First-principles data

DFT-r2SCAN gives ZrTiSi2 (No. 26) an electron-phonon coupling strength λ of 0.142 and an average distance an electron travels between collisions at 300 K of 14.62 nm.

DFT-r2SCAN predicts that half-Heusler MgAuSn (F-43m) has an electron-phonon coupling strength λ of 0.313 and an average distance an electron travels between collisions at 300 K of 16.83 nm.

DFT-r2SCAN gives TiMoPtAl5 (Pmm2) an electron-phonon coupling strength λ of 0.708 and an average distance an electron travels between collisions at 300 K of 3.422 nm.

DFT-PBEsol predicts that CaAl3Ge (No. 8) (on the lattice of CaGa3Ge) has an electron-phonon coupling strength λ of 0.433 and an average distance an electron travels between collisions at 300 K of 7.925 nm.

DFT-r2SCAN gives Ru7Pt (No. 42) an electron-phonon coupling strength λ of 0.505 and an average distance an electron travels between collisions at 300 K of 5.793 nm.

DFT-r2SCAN gives Ru2Cu (I4/mmm) (remark: doubtful) an electron-phonon coupling strength λ of 0.295.

DFT-PBEsol gives MoNiSi (No. 74) (on the lattice of MoNiGa) an electron-phonon coupling strength λ of 0.583 and an average distance an electron travels between collisions at 300 K of 2.885 nm.

DFT-r2SCAN predicts that La3ScO (No. 221) has an electron-phonon coupling strength λ of 0.476 and an average distance an electron travels between collisions at 300 K of 4.627 nm.

DFT-PBEsol predicts that BaTaO3 (No. 221) has an electron-phonon coupling strength λ of 0.216 and an average distance an electron travels between collisions at 300 K of 17.16 nm.

DFT-PBEsol predicts that Zr2CN (No. 51) has an electron-phonon coupling strength λ of 0.719 and an average distance an electron travels between collisions at 300 K of 4.501 nm.

DFT-r2SCAN gives TiAg2Al3 (No. 6) (on the lattice of TiCu2Al3) an electron-phonon coupling strength λ of 0.226 and an average distance an electron travels between collisions at 300 K of 14.61 nm.

DFT-PBEsol gives TaWCN (Pm) (remark: doubtful) an electron-phonon coupling strength λ of 0.094 and an average distance an electron travels between collisions at 300 K of 39.64 nm.